Computed values

the bct In(101)/rhombohedral CuAlO₂(01-12) contact was studied in r2SCAN+rVV10 with HSE06 band edges (remark: this method failed a lab check: a barrier's change between two metals on one substrate), where its φBn equals 1.21 eV and its φBp equals 2.29 eV.
Within r2SCAN+rVV10, a tetragonal BaWO₄(001)/orthorhombic Sr₃Sn₂O₇(100) junction is found to have a work per unit area to separate the interface into two free surfaces of 0.906 J/m^2, a shortest nearest-neighbour distance across the interface of 2.44 Å and an interface dipole Δ of 1.46 eV.
Within HSE06+SOC, In0.4375Ga0.5625As/In0.125Al0.125Ga0.75As0.9375Sb0.0625 on GaAs(001) is found to have a band offset CBM(In₀.₁₂₅Al₀.₁₂₅Ga₀.₇₅As₀.₉₃₇₅Sb₀.₀₆₂₅) − CBM(In₀.₄₃₇₅Ga₀.₅₆₂₅As) of 0.329 eV, a band offset VBM(In₀.₄₃₇₅Ga₀.₅₆₂₅As) − VBM(In₀.₁₂₅Al₀.₁₂₅Ga₀.₇₅As₀.₉₃₇₅Sb₀.₀₆₂₅) of 0.0455 eV, a calculated band gap of In₀.₄₃₇₅Ga₀.₅₆₂₅As of 0.784 eV and a calculated band gap of In₀.₁₂₅Al₀.₁₂₅Ga₀.₇₅As₀.₉₃₇₅Sb₀.₀₆₂₅ of 1.16 eV.
Within r2SCAN+rVV10, a cubic TaIr₃(100)/tetragonal MgH₂(110) junction (remark: this method failed a lab check: work of separation) is found to have a work per unit area to separate the interface into two free surfaces of 3.07 J/m^2.
TiNBr on WSeS was studied in r2SCAN+rVV10, where its interlayer binding energy per unit area equals 13.6 meV Å⁻², its interlayer spacing equals 3.45 Å and its interface dipole Δ equals -0.0437 eV.
a delafossite PtCoO₂(11-20)/hexagonal GaN(10-10) junction, coincidence cell 3 was studied in r2SCAN+rVV10 (remark: this method failed a lab check: work of separation), where its work per unit area to separate the interface into two free surfaces equals 1.82 J/m^2.
a cubic Ge(110)/rhombohedral RbHoSe₂(0001) junction was studied in r2SCAN+rVV10, where its work per unit area to separate the interface into two free surfaces equals 0.313 J/m^2, its shortest nearest-neighbour distance across the interface equals 3.61 Å and its interface dipole Δ equals 2.91 eV.
Within r2SCAN+rVV10 with HSE06 band edges, the 4H-CdBr₂(0001) [4H polytype]/cubic BaSnO₃(100) heterojunction is found to have a band offset VBM(CdBr₂) − VBM(BaSnO₃) of -1.30 eV and a band offset CBM(CdBr₂) − CBM(BaSnO₃) of -0.000819 eV.
SrSi₄N₆ [Cm] was studied in DFT-r2SCAN, where its magnetic moment per atom equals 0.00 μB per atom.
Within r2SCAN+rVV10, a cubic Ir(110)/rhombohedral SrNiF₆(11-20) junction is found to have a shortest nearest-neighbour distance across the interface of 2.00 Å and an interface dipole Δ of -2.51 eV.
Within r2SCAN+rVV10 with HSE06 band edges, the hexagonal CdSe(10-10)/rhombohedral SbI₃(01-12) heterojunction, coincidence cell 2 is found to have a band offset VBM(CdSe) − VBM(SbI₃) of 0.0862 eV and a band offset CBM(CdSe) − CBM(SbI₃) of -0.646 eV.
Within r2SCAN+rVV10 with HSE06 band edges, the hexagonal BN(0001)/rhombohedral ZrCl₂(0001) heterojunction, coincidence cell 2 is found to have a band offset VBM(BN) − VBM(ZrCl₂) of -2.22 eV and a band offset CBM(BN) − CBM(ZrCl₂) of 1.93 eV.
Within r2SCAN+rVV10, a cubic SrTe(100)/tetragonal Sr₄As₂O(001) junction is found to have a work per unit area to separate the interface into two free surfaces of 0.978 J/m^2, a shortest nearest-neighbour distance across the interface of 3.14 Å and an interface dipole Δ of 0.735 eV.
Within r2SCAN+rVV10 with HSE06 band edges, the rhombohedral MgCN₂(11-20)/rhombohedral GeTe(11-20) heterojunction is found to have a band offset VBM(MgCN₂) − VBM(GeTe) of -2.41 eV and a band offset CBM(MgCN₂) − CBM(GeTe) of 1.92 eV.
MoO₃/MoSi₂N₄ bilayer was studied in HSE06 with r2SCAN's spin-orbit shift (remark: unreliable, as it has next to no gap), where its calculated band gap of MoSi₂N₄ equals 2.40 eV and its calculated band gap of MoO₃ equals 3.04 eV.
Within r2SCAN+U, KNaFeAlO4 [P41] is found to have a largest site-resolved magnetic moment of 3.73 Bohr magnetons, a magnetic polarization J of 0.00 T and a ferromagnetic stabilization energy relative to the lowest competing magnetic order of -157.2 meV per magnetic atom.
Within r2SCAN+rVV10 with HSE06 band edges, ML PdSe₂/RuAl(110) (remark: the sheet didn't stay whole; this method failed a lab check: a barrier's change between two contacts, against spectra) is found to have a φBn of 0.879 eV and a φBp of 1.37 eV.
A (111)-oriented surface of hafnium titanium oxide (HfTi₃O) [Pm-3m] was studied in DFT-PBEsol, where its work function Φ equals 4.30 eV.
the cubic CaS(100)/tetragonal CaHI(001) heterojunction, coincidence cell 2 was studied in r2SCAN+rVV10 with HSE06 band edges, where its band offset VBM(CaS) − VBM(CaHI) equals 1.09 eV and its band offset CBM(CaS) − CBM(CaHI) equals 0.573 eV.
Rh₂Si on top of InAs(110) was studied in r2SCAN with HSE06 band edges (remark: this method failed a lab check: a barrier's change between two contacts on one III–V crystal; this method failed a lab check: a barrier's change between two nitrides or other such compounds on Si or Ge), where its φBn equals -0.531 eV and its φBp equals 0.781 eV.
Within DFT-r2SCAN, yttrium protactinium carbide (YPa₂C₃) [I4₁/amd] is found to have a magnetic moment per atom of 0.00 μB per atom.
the trigonal MgCl₂(0001)/B3 BeTe(110) heterojunction was studied in r2SCAN+rVV10 with HSE06 band edges, where its band offset VBM(MgCl₂) − VBM(BeTe) equals -3.53 eV and its band offset CBM(MgCl₂) − CBM(BeTe) equals 1.09 eV.
Within r2SCAN with HSE06 band edges, PtSi on top of InGaAs₂(110) (remark: this method failed a lab check: a barrier's change between two contacts on one III–V crystal; this method failed a lab check: a barrier's change between two nitrides or other such compounds on Si or Ge) is found to have a φBn of -0.0453 eV and a φBp of 0.564 eV.
Within r2SCAN+rVV10, the N-terminated MoN(11−20)/Au(001) interface is found to have a reversible work per unit area to separate the interface into two free surfaces of 0.990 J/m^2, a metal–substrate work of adhesion Wa (not exceeding 2σ_metal) of 0.987 J/m^2, a contact angle of 107 ° and an interfacial separation of 1.44 Å.